Al6P3As2Sb in P3m1 / DFT-PBE / theoretical max. energy gap near E$_{F}$: 0.385 eV / theoretical ε(lowest unoccupied) − ε(highest occupied): 0.385 eV
NaLiC2 in C2 / RPBE / theoretical max. energy gap near E$_{F}$: 3.615 eV / theoretical ε(lowest unoccupied) − ε(highest occupied): 3.615 eV
Sr3AsCl3 in Pm-3m / DFT-PBEsol / theoretical max. energy gap near E$_{F}$: 1.490 eV / theoretical ε(lowest unoccupied) − ε(highest occupied): 1.490 eV
Al5P4As in I-4, neutral Al-on-As antisite, 40-atom cell / DFT-r2SCAN / theoretical max. energy gap near E$_{F}$: 0.508 eV / theoretical ε(lowest unoccupied) − ε(highest occupied): 0.508 eV
ordered Sc$_{0.75}$In$_{0.25}$N in Cmmm, #65 / vdW-DF-cx / theoretical max. energy gap near E$_{F}$: 0.728 eV / theoretical ε(lowest unoccupied) − ε(highest occupied): 0.728 eV
Mg$_{2}$HgZnO$_{4}$ in Amm2, #38, neutral Mg monovacancy (V$_{\mathrm{Mg}}$), supercell size: 32 atoms / DFT-r2SCAN / theoretical max. energy gap near E$_{F}$: 1.004 eV
ordered In$_{0.5}$Al$_{0.5}$N in P3m1, #156, neutral In interstitial (In$_{\mathrm{i}}$), +1.6% biaxial epitaxial strain on (0001) (ordered-phase indexing), 36-atom simulation cell / AM05 / theoretical max. energy gap near E$_{F}$: 0.407 eV / theoretical ε(lowest unoccupied) − ε(highest occupied): 0.000 eV; vs experiment: In0.5Al0.5N (alloy, wurtzite, P63mc): optical gap = 2.56 eV (film, sputtered on sapphire, degenerate n-type 10^20-10^21 cm-3, Burstein-Moss shifted)
K$_{3}$B$_{2}$Nb$_{3}$O$_{12}$ in P$\bar{6}$2m, #189 / PW91 / theoretical max. energy gap near E$_{F}$: 2.074 eV / theoretical ε(lowest unoccupied) − ε(highest occupied): 2.074 eV
HfSiC2 in R3m, P substituting for C (next to 3 Hf and 1 Si), under +2.25% of biaxial strain in the (0001) plane (on the ordered crystal's own axes), 3.85% P / HSEsol / theoretical max. energy gap near E$_{F}$: 1.021 eV / theoretical ε(lowest unoccupied) − ε(highest occupied): 0.712 eV / total spin moment m$_{s}$ of the cell: 1 Bohr magnetons / maximum local spin moment: 0.066 Bohr magnetons
tetragonal spinel LiZnNbO$_{4}$ / DFT-PBE / theoretical max. energy gap near E$_{F}$: 2.919 eV / theoretical ε(lowest unoccupied) − ε(highest occupied): 2.919 eV
Mg$_{2}$HgZn$_{3}$S$_{6}$ in P3m1, #156 / DFT-PBEsol / theoretical max. energy gap near E$_{F}$: 1.029 eV / theoretical ε(lowest unoccupied) − ε(highest occupied): 1.029 eV
MgSiO$_{3}$ in C2/m, #12 / HSE06@PBE / theoretical max. energy gap near E$_{F}$: 6.314 eV / theoretical ε(lowest unoccupied) − ε(highest occupied): 6.314 eV; vs experiment: MgSiO3 (enstatite, Pbca): band gap = 8.8 eV (300 K, normal-incidence specular reflectance)
ordered Ge$_{0.25}$Si$_{0.75}$O$_{2}$ in Cmmm, #65, neutral O monovacancy (V$_{\mathrm{O}}$) (site 2 of 3), supercell size: 24 atoms / HSE06@PBE / theoretical max. energy gap near E$_{F}$: 4.314 eV / theoretical ε(lowest unoccupied) − ε(highest occupied): 4.314 eV
Sr$_{3}$P$_{4}$ in P1, #1 / DFT-PBEsol / theoretical max. energy gap near E$_{F}$: 0.858 eV / theoretical ε(lowest unoccupied) − ε(highest occupied): 0.858 eV
Zr$_{3}$SiO$_{8}$ in Cmmm, #65, substitutional Nb impurity at the Zr site (Nb$_{\mathrm{Zr}}$) (site 2 of 2), site fraction 1/6 / AM05 / theoretical max. energy gap near E$_{F}$: 1.633 eV / theoretical ε(lowest unoccupied) − ε(highest occupied): 0.281 eV
GaP in P3m1, #156, substitutional Ge impurity at the P site (Ge$_{\mathrm{P}}$), site fraction 1/18 / DFT-HSE06 / theoretical max. energy gap near E$_{F}$: 1.468 eV / theoretical ε(lowest unoccupied) − ε(highest occupied): 0.000 eV / total spin moment m$_{s}$ of the cell: 1 Bohr magnetons / maximum local spin moment: 0.123 Bohr magnetons; vs experiment: undoped GaP (phase not stated): band gap = 2.24 eV (indirect, fundamental absorption edge)
BiSbTe$_{3}$, ultrathin sheet / DFT-HSE06 / theoretical max. energy gap near E$_{F}$: 1.127 eV / theoretical ε(lowest unoccupied) − ε(highest occupied): 1.127 eV
chalcopyrite BeSiAs$_{2}$, substitutional Se impurity at the As site (Se$_{\mathrm{As}}$), site fraction 1/16 / DFT-HSE06 (remark: doubtful: differences from other cells or methods may come from unequal k-meshes, smearings or other settings) / theoretical max. energy gap near E$_{F}$: 1.348 eV / total spin moment m$_{s}$ of the cell: 0.486 Bohr magnetons / maximum local spin moment: 0.015 Bohr magnetons
MgCd$_{2}$Zn$_{3}$O$_{6}$ in P3m1, #156, neutral Mg on the Zn site (Mg$_{\mathrm{Zn}}$) (site 2 of 3), supercell size: 36 atoms / HSE06@PBE / theoretical max. energy gap near E$_{F}$: 1.876 eV / theoretical ε(lowest unoccupied) − ε(highest occupied): 1.876 eV
Al$_{6}$As$_{4}$SbP in C222, #21, substitutional Te impurity at the As site (Te$_{\mathrm{As}}$) (site 2 of 2), dopant: Te, 12.5% / DFT (LDA) / theoretical max. energy gap near E$_{F}$: 0.977 eV / theoretical ε(lowest unoccupied) − ε(highest occupied): 0.000 eV
In$_{2}$SbI, ultrathin sheet / revTPSS / theoretical max. energy gap near E$_{F}$: 0.903 eV / theoretical ε(lowest unoccupied) − ε(highest occupied): 0.903 eV
BeZnSe$_{2}$ in P3m1, #156 / PBE0@PBE / theoretical max. energy gap near E$_{F}$: 4.067 eV / theoretical ε(lowest unoccupied) − ε(highest occupied): 4.067 eV
Ga$_{4}$TeSe$_{2}$S in P3m1, #156, substitutional P impurity at the Te site (P$_{\mathrm{Te}}$), site fraction 1/4 / PBEsol+D3(BJ) / theoretical max. energy gap near E$_{F}$: 0.305 eV / theoretical ε(lowest unoccupied) − ε(highest occupied): 0.000 eV
MgCdS2 in P3m1 / HSE06@PBE / theoretical max. energy gap near E$_{F}$: 2.994 eV / theoretical ε(lowest unoccupied) − ε(highest occupied): 2.994 eV